Computed values

TiF2 (titanium(II) fluoride) [P6_3/mmc, hexagonal] by optB86b-vdW → theoretical density 4.09 g/cm³, energy above the convex hull of competing phases 87 meV/atom [lab value: TiF2 (phase not stated): density = 3.79 g/cm³ (powder, 298 K)]
Ag2PbSe3 [Cmc21] by r2SCAN+rVV10 → theoretical density 6.43 g/cm³, atomization energy per atom 3.06 eV atom⁻¹, DOS(E_F) 0.033 per eV per atom
WC-type zirconium monosulfide by r²SCAN → theoretical density 5.72 g/cm³, energy above the convex hull of competing phases -196 meV/atom, atomization energy per atom 6.18 eV atom⁻¹, DOS(E_F) 0.07 per eV per atom
Ga2InSe4 [Cc, monoclinic] by r²SCAN → theoretical density 4.86 g/cm³, energy above the convex hull of competing phases 28 meV/atom, atomization energy per atom 3.27 eV atom⁻¹
Ag2RaGeO4 [I222, orthorhombic] by r²SCAN → theoretical density 7.50 g/cm³, energy above the convex hull of competing phases 33 meV/atom, atomization energy per atom 4.35 eV atom⁻¹
rocksalt calcium monoselenide by r2SCAN+rVV10 → theoretical density 3.83 g/cm³, atomization energy per atom 4.79 eV atom⁻¹ [lab value: density = 3.82 g/cm³, cohesive energy = 776 kJ/mol (heats of formation)]
Ti3CN2 [C2/m] by r²SCAN → theoretical density 5.25 g/cm³, energy above the convex hull of competing phases -1 meV/atom, atomization energy per atom 6.86 eV atom⁻¹, DOS(E_F) 0.33 per eV per atom
tetragonal rhenium disilicide by r²SCAN → theoretical density 10.28 g/cm³, energy above the convex hull of competing phases 234 meV/atom, atomization energy per atom 5.78 eV atom⁻¹, DOS(E_F) 0.40 per eV per atom [lab value: density = 10.7 g/cm³ (MoSi2 type (C11b), X-ray density)]
Co4Ga2O9 [P-3c1] by r²SCAN → theoretical density 6.49 g/cm³, energy above the convex hull of competing phases 49 meV/atom, atomization energy per atom 4.87 eV atom⁻¹
Ag2Ni2Te3O9 [R3, rhombohedral] by r2SCAN+U → theoretical density 6.21 g/cm³, energy above the convex hull of competing phases 138 meV/atom
AgRb2I [P4/mmm, tetragonal] by r2SCAN+rVV10 → theoretical density 3.55 g/cm³, energy above the convex hull of competing phases 154 meV/atom, atomization energy per atom 2.27 eV atom⁻¹
Al2InCa2Si3O12F [P2_1/m, monoclinic] by r²SCAN → theoretical density 3.82 g/cm³, atomization energy per atom 6.12 eV atom⁻¹
HfMnCo4 [F-43m] by r²SCAN → theoretical density 10.12 g/cm³, energy above the convex hull of competing phases -23 meV/atom, atomization energy per atom 5.01 eV atom⁻¹, DOS(E_F) 1.07 per eV per atom
ScW2C3 [P-6m2] by PBEsol → theoretical density 11.67 g/cm³, energy above the convex hull of competing phases 35 meV/atom, DOS(E_F) 0.35 per eV per atom
GaPt [P6_3/mmc, hexagonal] by r²SCAN → theoretical density 13.03 g/cm³, energy above the convex hull of competing phases -74 meV/atom, atomization energy per atom 4.95 eV atom⁻¹, DOS(E_F) 0.22 per eV per atom
Cs6CdPb8 [Pa-3] by r2SCAN+rVV10 → theoretical density 5.49 g/cm³, energy above the convex hull of competing phases 38 meV/atom, atomization energy per atom 2.36 eV atom⁻¹
CdO2 (cadmium peroxide) [Cmce, orthorhombic] by r²SCAN → theoretical density 6.56 g/cm³, atomization energy per atom 2.80 eV atom⁻¹
Zn3Zr4 [P6/mmm, hexagonal] by r²SCAN → theoretical density 7.06 g/cm³, energy above the convex hull of competing phases 19 meV/atom, atomization energy per atom 4.13 eV atom⁻¹, DOS(E_F) 0.89 per eV per atom
GaAcN2 [P2_1/c, monoclinic] by r²SCAN → theoretical density 8.29 g/cm³, energy above the convex hull of competing phases 46 meV/atom, atomization energy per atom 4.96 eV atom⁻¹
NaN3 (sodium azide) [C2/m, monoclinic] by r2SCAN+rVV10 → theoretical density 2.00 g/cm³, energy above the convex hull of competing phases -17 meV/atom, atomization energy per atom 4.05 eV atom⁻¹ [lab value: NaN3 (F5_1, trigonal, R-3m): density = 1.846 g/cm³]
Gd8Sc8W7TeO48 [P1] by r²SCAN → theoretical density 7.07 g/cm³, energy above the convex hull of competing phases 31 meV/atom, atomization energy per atom 6.75 eV atom⁻¹
AgCs3 [Cmcm, orthorhombic], no spin by r²SCAN → theoretical density 2.64 g/cm³, atomization energy per atom 1.19 eV atom⁻¹, DOS(E_F) 0.705 per eV per atom
Nb3ZrN3 [Pm-3m, cubic] by PBEsol → theoretical density 8.07 g/cm³, energy above the convex hull of competing phases 60 meV/atom, DOS(E_F) 0.41 per eV per atom
Sn2Be3P4Se [P222, orthorhombic] by r²SCAN → theoretical density 3.99 g/cm³, energy above the convex hull of competing phases 17 meV/atom, atomization energy per atom 3.81 eV atom⁻¹
IrTc6Si [P-6, hexagonal] by r²SCAN → theoretical density 12.03 g/cm³, atomization energy per atom 6.37 eV atom⁻¹, DOS(E_F) 0.639 per eV per atom
Au2Na2K [P4_2/mnm, tetragonal] by r²SCAN → theoretical density 6.17 g/cm³, energy above the convex hull of competing phases 45 meV/atom, atomization energy per atom 2.24 eV atom⁻¹, DOS(E_F) 0.26 per eV per atom
orthorhombic NiPrO3 by r²SCAN → theoretical density 7.38 g/cm³, energy above the convex hull of competing phases -109 meV/atom, DOS(E_F) 0.11 per eV per atom
ordered Sn0.5Ge0.5O2 [Cmmm, orthorhombic] by r²SCAN → theoretical density 6.60 g/cm³, atomization energy per atom 4.84 eV atom⁻¹
Ir6Sr4O19 [I23, cubic] by r²SCAN → theoretical density 7.53 g/cm³, energy above the convex hull of competing phases -16 meV/atom, atomization energy per atom 5.14 eV atom⁻¹, DOS(E_F) 0.20 per eV per atom
TaMg2N2 [P-3m1, trigonal] by r2SCAN+rVV10 → theoretical density 6.90 g/cm³, energy above the convex hull of competing phases 181 meV/atom, atomization energy per atom 5.27 eV atom⁻¹, DOS(E_F) 0.29 per eV per atom
Au8MgK6 [Immm, orthorhombic] by r2SCAN+rVV10 → theoretical density 7.58 g/cm³, energy above the convex hull of competing phases 25 meV/atom, atomization energy per atom 2.82 eV atom⁻¹, DOS(E_F) 0.24 per eV per atom
Nb4VO5 [P4mm] by r2SCAN+U → theoretical density 6.81 g/cm³, energy above the convex hull of competing phases 64 meV/atom, DOS(E_F) 0.32 per eV per atom